compound & space group & case & functional & result \\
\hline
ordered Rb0.375K0.625H & R-3m & - & DFT-r2SCAN & average Rb vibrational frequency ωav 66 cm^-1; average K vibrational frequency ωav 98 cm^-1; average H vibrational frequency ωav 582 cm^-1 \\
MgSeO4 & Cmcm & mobile electrons & r2SCAN + SOC & peak thermoelectric power factor per relaxation time at 300 K 3.0 ×10¹⁰ W/(m K² s); peak thermoelectric power factor per relaxation time at 600 K 8.3 ×10¹⁰ W/(m K² s); peak thermoelectric power factor per relaxation time at 900 K 15 ×10¹⁰ W/(m K² s) \\